Simulation summary

Q: What does optB88-vdW give for Y3TiO6 in R3 (remark: doubtful: it includes the strain energy of another functional's geometry)?
A: The formation energy per atom is -3.8 eV atom⁻¹.